Simulation summary

* LiAgGa₂Te₄ in I-4, No. 82: r²SCAN+rVV10 density 5.34 g/cm³, energy above competing phases 0 meV/atom, cohesive energy 3.12 eV/atom
* Hf₇SiO₁₆ in Pc, No. 7: DFT (r2SCAN) density 9.38 g/cm³, energy above competing phases 105 meV/atom, cohesive energy 7.55 eV/atom
* CdMnCr4S8 in F-43m: DFT (r2SCAN) density 3.97 g/cm³, energy above competing phases 3 meV/atom, cohesive energy 4.05 eV/atom
* CaGeSe₂ in Pm, No. 6: DFT (r2SCAN) density 4.40 g/cm³, energy above competing phases 39 meV/atom, cohesive energy 4.00 eV/atom